Computed values

Compound, Symmetry, Functional, Result
LiCa₃Si₂N₅, No. 15, Boltzmann equation in r2SCAN, "share of the lattice thermal conductivity that is tunnelling between modes at 300 K by the Boltzmann equation in r2SCAN 59.11 %; mean width of the phonons, as a share of their frequency, at 300 K by the Boltzmann equation in r2SCAN 7.42 %"
KNa₂Sb, No. 225, Boltzmann equation in r2SCAN+rVV10, "share of the lattice thermal conductivity that is tunnelling between modes at 300 K by the Boltzmann equation in r2SCAN 9.93 %; ratio of the best direction's lattice thermal conductivity to the worst's at 300 K by the Boltzmann equation in r2SCAN 1.00; lattice thermal conductivity in its worst direction at 300 K by the Boltzmann equation in r2SCAN 1.49 W/(m K); mean width of the phonons, as a share of their frequency, at 300 K by the Boltzmann equation in r2SCAN 4.59 %; mean lattice thermal conductivity in r2SCAN with dispersion forces at 300 K 1.49 W/(m K)"
GaAl₂N₃, No. 8, Boltzmann equation in r2SCAN, "share of the lattice thermal conductivity that is tunnelling between modes at 300 K by the Boltzmann equation in r2SCAN 0.10 %; ratio of the best direction's lattice thermal conductivity to the worst's at 300 K by the Boltzmann equation in r2SCAN 1.47; lattice thermal conductivity in its worst direction at 300 K by the Boltzmann equation in r2SCAN 105.82 W/(m K); mean width of the phonons, as a share of their frequency, at 300 K by the Boltzmann equation in r2SCAN 0.26 %; mean lattice thermal conductivity at 300 K by the Boltzmann equation in r2SCAN 129.22 W/(m K); mean lattice thermal conductivity in r2SCAN at 300 K in grains of 20 nm 14.38 W/(m K)"
Al₄TiO₈, No. 12, Boltzmann equation in r2SCAN, "share of the lattice thermal conductivity that is tunnelling between modes at 300 K by the Boltzmann equation in r2SCAN 3.57 %; ratio of the best direction's lattice thermal conductivity to the worst's at 300 K by the Boltzmann equation in r2SCAN 2.91; lattice thermal conductivity in its worst direction at 300 K by the Boltzmann equation in r2SCAN 10.59 W/(m K); mean width of the phonons, as a share of their frequency, at 300 K by the Boltzmann equation in r2SCAN 1.34 %; mean lattice thermal conductivity at 300 K by the Boltzmann equation in r2SCAN 18.84 W/(m K); mean lattice thermal conductivity in r2SCAN at 300 K in grains of 20 nm 7.93 W/(m K)"
SiTeS, P21/c, Boltzmann equation in r2SCAN+rVV10, "share of the lattice thermal conductivity that is tunnelling between modes at 300 K by the Boltzmann equation in r2SCAN 2.98 %; ratio of the best direction's lattice thermal conductivity to the worst's at 300 K by the Boltzmann equation in r2SCAN 4.15; lattice thermal conductivity in its worst direction at 300 K by the Boltzmann equation in r2SCAN 0.77 W/(m K); mean width of the phonons, as a share of their frequency, at 300 K by the Boltzmann equation in r2SCAN 1.29 %"
TlSbO₄, No. 14, Boltzmann equation in r2SCAN, "share of the lattice thermal conductivity that is tunnelling between modes at 300 K by the Boltzmann equation in r2SCAN 3.73 %; ratio of the best direction's lattice thermal conductivity to the worst's at 300 K by the Boltzmann equation in r2SCAN 1.42; lattice thermal conductivity in r2SCAN at 300 K in the worst direction 6.05 W/(m K); mean width of the phonons, as a share of their frequency, at 300 K by the Boltzmann equation in r2SCAN 1.64 %; mean lattice thermal conductivity at 300 K by the Boltzmann equation in r2SCAN 7.14 W/(m K)"
BaAuO₂, No. 12, Boltzmann equation in r2SCAN, "share of the lattice thermal conductivity that is tunnelling between modes at 300 K by the Boltzmann equation in r2SCAN 5.07 %; ratio of the best direction's lattice thermal conductivity to the worst's at 300 K by the Boltzmann equation in r2SCAN 2.02; lattice thermal conductivity in its worst direction at 300 K by the Boltzmann equation in r2SCAN 2.57 W/(m K); mean width of the phonons, as a share of their frequency, in r2SCAN at 300 K 3.2 %; mean lattice thermal conductivity in r2SCAN at 300 K 3.51 W/(m K)"
AlSiO3, P-31m, Boltzmann equation in r2SCAN, "share of the lattice thermal conductivity that is tunnelling between modes at 300 K by the Boltzmann equation in r2SCAN 1.00 %; ratio of the best direction's lattice thermal conductivity to the worst's at 300 K by the Boltzmann equation in r2SCAN 1.50; lattice thermal conductivity in its worst direction at 300 K by the Boltzmann equation in r2SCAN 45.72 W/(m K); mean width of the phonons, as a share of their frequency, at 300 K by the Boltzmann equation in r2SCAN 0.50 %; mean lattice thermal conductivity in r2SCAN at 300 K 61.0 W/(m K)"
Zn₂TeS, No. 122, Boltzmann equation in r2SCAN, "share of the lattice thermal conductivity that is tunnelling between modes at 300 K by the Boltzmann equation in r2SCAN 0.90 %; ratio of the best direction's lattice thermal conductivity to the worst's at 300 K by the Boltzmann equation in r2SCAN 1.02; lattice thermal conductivity in its worst direction at 300 K by the Boltzmann equation in r2SCAN 13.96 W/(m K); mean width of the phonons, as a share of their frequency, at 300 K by the Boltzmann equation in r2SCAN 1.51 %; mean lattice thermal conductivity in r2SCAN at 300 K 14.1 W/(m K)"
Ba₂Zn₇F₁₈, No. 2, Boltzmann equation in r2SCAN, "share of the lattice thermal conductivity that is tunnelling between modes at 300 K by the Boltzmann equation in r2SCAN 31.00 %; ratio of the best direction's lattice thermal conductivity to the worst's at 300 K by the Boltzmann equation in r2SCAN 1.17; lattice thermal conductivity in its worst direction at 300 K by the Boltzmann equation in r2SCAN 1.66 W/(m K); mean width of the phonons, as a share of their frequency, at 300 K by the Boltzmann equation in r2SCAN 4.70 %; mean lattice thermal conductivity in r2SCAN at 300 K 1.83 W/(m K)"
Sr₄Cu₂O₇, No. 14, Boltzmann equation in r2SCAN, "share of the lattice thermal conductivity that is tunnelling between modes at 300 K by the Boltzmann equation in r2SCAN 9.85 %; ratio of the best direction's lattice thermal conductivity to the worst's at 300 K by the Boltzmann equation in r2SCAN 1.32; lattice thermal conductivity in its worst direction at 300 K by the Boltzmann equation in r2SCAN 3.51 W/(m K); mean width of the phonons, as a share of their frequency, in r2SCAN at 300 K 2.8 %; mean lattice thermal conductivity at 300 K by the Boltzmann equation in r2SCAN 3.97 W/(m K)"
4H-SnS2, P63mc, Boltzmann equation in r2SCAN+rVV10, "share of the lattice thermal conductivity that is tunnelling between modes at 300 K by the Boltzmann equation in r2SCAN 0.87 %; ratio of the best direction's lattice thermal conductivity to the worst's at 300 K by the Boltzmann equation in r2SCAN 8.55; lattice thermal conductivity in its worst direction at 300 K by the Boltzmann equation in r2SCAN 1.87 W/(m K); mean width of the phonons, as a share of their frequency, at 300 K by the Boltzmann equation in r2SCAN 1.84 %; mean lattice thermal conductivity in r2SCAN (with dispersion forces for layers and chains) at 300 K 11.3 W/(m K)"